According to HSE06 ΔSCF on r2SCAN+rVV10 geometries, a C atom (in C2H6N; bonded to 3 H and N; one of 2 alike) of reacted SiH(NMe2)3 (split into C4H13N2Si (on Hf and O) and C2H6N (on Hf)) on HfO₂(001) (monoclinic, clean surface) (surface concentration Γ = 0.95 nm⁻²) (remark: not checked against measurements; the surface is metastable, as it has a lower form; other products may be lower) has a C 1s core-level shift relative to C bonded to 3 H and N in gas-phase SiH(NMe2)3 of -0.50 eV.
According to r2SCAN ΔSCF on r2SCAN+rVV10 geometries, a C atom (in C12H14O3Y; bonded to 3 C and Y; C-C 1.41 to 1.49 Å, C-Y 2.71 Å) of the adsorbed product of the step O-Y(MeCp)2* + O3 → O-Y(MeCp)(MeCpO3)* (earlier: Y(MeCp)3 binds at O-H and loses MeCp as MeCpH) on α-cristobalite SiO2(101) with 4.9 single silanols per nm² (coverage 0.61 per nm²) (remark: not checked against measurements; the product may have lower forms) has a core-level C 1s binding-energy shift (relative to C bonded to 3 C and Y in gaseous Y(MeCp)3) of 0.64 eV, an initial-state part of the C 1s shift (relative to C bonded to 3 C and Y in gaseous Y(MeCp)3) of 1.09 eV and a final-state (screening) part of the C 1s shift (relative to C bonded to 3 C and Y in gaseous Y(MeCp)3) of -0.45 eV.